DFT results

Task: estimate the HSE06 hybrid DFT result for Nb on Zr's site next to interstitial O in monoclinic ZrO2 (P21/c) (charge -2, spin 1/2, about C1 symmetry, nucleus: O with 2 Zr at 2.05 to 2.08 Å and 1 Nb at 2.14 Å, 2.14 Å from the atom with the most spin).
Answer: ¹⁷O A_iso 0.63 MHz, uniaxial hyperfine constant b of the oxygen-17 nucleus (A∥ = a + 2b) -2.52 MHz, ¹⁷O C_Q 2.54 MHz, electric field gradient asymmetry parameter 0.39, Voronoi spin population of the atom 0.015 electrons and p-orbital spin population in the atom's PAW sphere -0.001 electrons

Q: What does HSE06 hybrid DFT give for the carbon–carbon complex (C_{O}–C_{O}) in o-HfO2 (Pca2_1) (charge +1, spin 1/2, on the O site with 4 Hf at a mean 2.18 Å and the O site with 4 Hf at a mean 2.18 Å, about C1 symmetry, nucleus: O with 4 Hf at 2.11 to 2.33 Å, 3.48 Å from the atom with the most spin) (remark: the electron may be partly the host's own)?
A: The ¹⁷O A_iso is -13.5 MHz, the uniaxial hyperfine constant b of the oxygen-17 nucleus (A∥ = a + 2b) is -3.57 MHz, the ¹⁷O C_Q is -1.29 MHz, the electric field gradient asymmetry parameter is 0.23, the Voronoi spin population of the atom is 0.028 electrons and the s-orbital spin population in the atom's PAW sphere is 0.002 electrons.

Q: What does HSE06 hybrid DFT give for F on O's site next to W on Hf's site in HfZrO4 (Pc) (polar orthorhombic phase, Hf and Zr in alternate (001) planes, charge 0, spin 3/2, on the O site with 2 Hf and 1 Zr at a mean 2.11 Å, about C1 symmetry, nucleus: O with 2 Zr at 2.12 to 2.25 Å, 1 W at 2.16 Å and 1 Hf at 2.23 Å, 2.16 Å from the atom with the most spin)?
A: The ¹⁷O A_iso is -2.64 MHz, the uniaxial hyperfine constant b of the oxygen-17 nucleus (A∥ = a + 2b) is 1.67 MHz, the ¹⁷O C_Q is -1.53 MHz, the electric field gradient asymmetry parameter is 0.69, the Voronoi spin population of the atom is 0.081 electrons and the s-orbital spin population in the atom's PAW sphere is 0.001 electrons.

Task: estimate the PBEsol on HSE06 geometries result for the germanium–germanium complex (Ge_{Al}–Ge_{Al}) in corundum (Al2O3) (charge -1, spin 1/2, about C1 symmetry, nucleus: O with 3 Al at 1.82 to 1.94 Å and 1 Ge at 2.04 Å, 2.04 Å from the atom with the most spin) (remark: this charge is never the stable one).
Answer: ¹⁷O A_iso -141 MHz, uniaxial hyperfine constant b of the oxygen-17 nucleus (A∥ = a + 2b) -24.0 MHz, ¹⁷O C_Q 2.08 MHz and Voronoi spin population of the atom 0.152 electrons